Simulation summary

| Crystal | Space group | Functional | Remark | Enthalpy of formation [eV/atom] |
|---|---|---|---|---|
| ordered ZrS0.5Se1.5 | Pmm2 | r2SCAN+D3(BJ) | - | -1.47 |
| Cr8Os | I4/mmm | GAM | doubtful: it includes the strain energy of another functional's geometry | 0.20 |
| Cd3Mg2S4Se | Imm2 | DFT (r2SCAN) | - | -1.05 |
| ScHfNi4Si2 | Amm2 | hybrid DFT (HSE06) | - | -0.75 |